formula	space group	system	theory	result
Au3 Bi1 Sr4	I4/mmm, tetragonal	-	OFR2	density of states within about 0.4 eV of the Fermi level 0.508 states/eV per atom
Ba3PdSn3	P-1	neutral Pd vacancy, 28-atom cell	PBEsol	mean outward shift of the defect site's first shell of neighbours 0.113 Å; largest shift of a host atom 0.389 Å
Fe2 Ge1	-	slab cut parallel to the (10-10) plane, about 11 Å thick, with Co for the outermost Fe	PBEsol+DMFT	largest lasting moment of a d shell in the paramagnet 2.216 μB; largest instantaneous moment of a d shell 2.530 μB; mass enhancement of the quasiparticles 3.588
HfV6P4	P-6m2	neutral V-on-P antisite (9-fold site), 33-atom cell, from the pure elements	MACE-MPA-0 (machine-learned potential)	formation energy 3.9 eV